wurtzite-type AlN with gallium substituted on 4.17% and gadolinium on 4.17% of the cation sites, 0 GPa, Al44Ga2Gd2N48 quasirandom supercell, single configuration
functional: LDA
longitudinal sound velocity v_33^D: 9.97 km s⁻¹

wurtzite-type ZnO with sodium substituted on 16.7% and yttrium on 16.7% of the cation sites, 0 GPa, Zn32Na8Y8O48 quasirandom supercell, single configuration
functional: PBEsol
remark: not checked against measurements
longitudinal sound velocity v_33^D: 5.37 km s⁻¹